formula  space group  functional  elastic constant C13 [GPa]  elastic constant C33 [GPa]  elastic constant C44 [GPa]  Poisson's ratio (Hill average)  longitudinal speed of sound in a polycrystal [km/s]  transverse speed of sound in a polycrystal [km/s]
K2SeI4  I4/mmm  DFT-PBEsol  3.97  15.38  3.98  0.272  2.105  1.178